Calculated properties

Calculations on monoclinic OsIrSiP7 (#4) with r²SCAN yield a mass density of 6.57 g/cm³, an energy relative to the most stable decomposition products of 40 meV atom⁻¹ and an atomization energy per atom of 4.88 eV/atom.
With r²SCAN, we obtain for the (13-1) surface of LiCu3AlSbO6 (C2) an E_surf of 1.02 J m-2.
Calculations on Rb2ZnO2 (Ibam) with HSE06 yield a computed Eg^dir of 3.58 eV and a computed energy gap including spin-orbit interaction of 3.57 eV.
Calculations on monoclinic Hf2N2Te (#11) with r²SCAN yield a mass density of 9.42 g/cm³ and an atomization energy per atom of 6.56 eV/atom.
Calculations on trigonal calcium yttrium oxide (Ca6Y2O9) (#162) with HSE06 yield a computed bandgap of 5.54 eV.
With RPBE, we obtain for monoclinic intermetallic Co3Ni2Pd(001) (#12) (slab: large) an O adsorption energy (RPBE) of 0.88 eV.
Calculations on trigonal ordered Mg0.2Zn0.8S (#156) with r²SCAN yield a volume per atom of 20.2 A^3/atom.
With r²SCAN, we obtain for interstitial Ag in Mg9In2N8 (C2) (remark: may include the filling of a band) an Eb of one added Ag atom of -1.26 eV.
Calculations on hexagonal cesium nickel indium antimonide (CsNi6In4Sb4) (#191) with r2SCAN+rVV10 yield a formation energy of -0.30 eV/atom.
Calculations on orthorhombic ordered In0.5Ga0.5As (#31) with r2SCAN+rVV10 yield a bulk modulus K of 66 GPa.
With the study of doping limits (r2SCAN, against HSE06's band edges), we obtain for K4Bi3SbO12 (R-3) an n-type doping limit below the conduction band minimum of -1.22 eV.
Calculations on CuGe2As3 (Cc) with r²SCAN yield a shear modulus of 43 GPa and an elastic modulus (E) of 107 GPa.
With r²SCAN, we obtain for tetragonal lead copper niobium oxide (Pb2CuNb3O10) (#141) a formation energy of -2.27 eV/atom.
With r2SCAN+rVV10, we obtain for Ba4IrO6 (R-3c) a shear modulus of 40 GPa and an elastic modulus (E) of 106 GPa.
Calculations on monoclinic AgCoP2S6 (#5) with r2SCAN+rVV10 yield a shear modulus of 21 GPa and an elastic modulus (E) of 52 GPa.
With r²SCAN, we obtain for orthorhombic lutetium cobalt silicide (Lu3Co2Si3) (#63) a formation energy of -0.75 eV/atom.
Calculations on orthorhombic intermetallic Ta2W6CoAl (#51) with r²SCAN yield a mass density of 16.50 g/cm³, an energy relative to the most stable decomposition products of 83 meV atom⁻¹, an atomization energy per atom of 7.31 eV/atom and a DOS(EF) of 0.37 per eV per atom.
With r²SCAN, we obtain for monoclinic Mg3In2Si3O12 (#14) a formation energy of -2.75 eV/atom.
With r2SCAN+rVV10, we obtain for tetragonal calcium magnesium selenide (Ca4MgSe5) (#87) a volume per atom of 24.7 A^3/atom.
With r2SCAN+rVV10, we obtain for orthorhombic Ba6Ga2TeO12 (#69) a formation energy of -2.61 eV/atom.
Calculations on the (100) surface of Sc4RuBr6 (Pbam) with r2SCAN+rVV10 yield an E_surf of 0.21 J m-2.
When PbClF (P4/nmm) is measured, the density is 7.12 g/cm³ (matlockite, measured specific gravity). With r2SCAN+rVV10, we obtain for matlockite PbClF a mass density of 7.24 g/cm³, an energy relative to the most stable decomposition products of -47 meV atom⁻¹ and an atomization energy per atom of 3.86 eV/atom.
Calculations on interstitial H in Ni15OsIr2Zn2 (R-3m) with r²SCAN yield an Eb of one added H atom of -0.07 eV, a ΔV on adding one H atom of 1.5 Å3, a ΔM_tot of the cell on adding one H atom of -1.13 Bohr magnetons and a total moment difference M_tot(host) − M_tot(host + one H atom) of 1.13 Bohr magnetons.
With MS2, we obtain for tetragonal Nb5Ge3 a magnetization M of 0.00 Bohr magnetons per atom.
Calculations on orthorhombic aluminum oxide (Al12O17) (#63) with HSE06 yield a computed Eg^dir of 3.27 eV.
With r2SCAN+rVV10, we obtain for monoclinic Nb3W2Si3C (#12) a volume per atom of 14.0 A^3/atom.
Calculations on monoclinic CuZnGa2Si3BN8 (#7) with HSE06 yield a formation energy of -0.77 eV/atom.
With r²SCAN, we obtain for orthorhombic ZnGaO(BO3) (#62) a magnetization M of 0.00 Bohr magnetons per atom.
Calculations on tetragonal K2Cu4O(SO4)4 (#114) with r2SCAN+U yield a mass density of 2.86 g/cm³ and an energy relative to the most stable decomposition products of 23 meV atom⁻¹.
With r2SCAN+rVV10, we obtain for tetragonal ordered Ge0.125Si0.875 (#121) a mass density of 2.75 g/cm³ and an atomization energy per atom of 4.72 eV/atom.
With r²SCAN, we obtain for Ba3FeW2O12 (C2/c) a bulk modulus K of 64 GPa.
Calculations on cubic titanium nitride (Ti7N8) (#225) with r²SCAN yield a computed bandgap of 0.00 eV.